Calculated properties

Calculations on KLiMoO4 (No. 9) with at 0 K, r2SCAN yield a largest component of the clamped Pockels tensor of 2.24 pm/V, a clamped n³r along the optimal direction of 9.5 pm/V and a maximum ratio of clamped n³r to the dielectric constant in the field direction of 1.62 pm/V.